Simulation summary

LaSnN (P4/nmm)
functional: MACE-MPA-0 (machine-learned potential)
enthalpy of formation: -0.78 eV per atom

Mg3TeS2 (Cmc21)
functional: TPSS
remark: doubtful: it includes the strain energy of another functional's geometry
enthalpy of formation: -1.30 eV per atom

YSF (P4/nmm)
functional: GGA-PBEsol
enthalpy of formation: -2.71 eV per atom

Sr4ZnO5 (I4)
functional: DFT-LDA
remark: doubtful: it includes the strain energy of another functional's geometry
enthalpy of formation: -2.73 eV per atom

Zn2SeTe (I-42d)
functional: PBEsol+D3
enthalpy of formation: -0.49 eV per atom

Ta2Ru (P-3m1)
functional: GGA-PBEsol
enthalpy of formation: -0.28 eV per atom

nitratine (NaNO3) (R-3c)
functional: MACE-MPA-0+D3(BJ) (machine-learned potential)
enthalpy of formation: -1.18 eV per atom
expt.: formation enthalpy = -467.9 kJ/mol (298 K)

LiHF (C2/m)
functional: RPA@r2SCAN
remark: doubtful: it includes the strain energy of another functional's geometry
enthalpy of formation: -2.05 eV per atom

SrCaSc4O8 (F-43m)
functional: MS1
enthalpy of formation: -3.51 eV per atom

HgCu2S2Te (P3m1)
functional: GGA-PBEsol
enthalpy of formation: -0.10 eV per atom

TiHfGe (P4/nmm)
functional: GGA-PBEsol
enthalpy of formation: -0.45 eV per atom

AlInSe2 (Cm)
functional: DFT-LDA
remark: doubtful: it includes the strain energy of another functional's geometry
enthalpy of formation: -0.61 eV per atom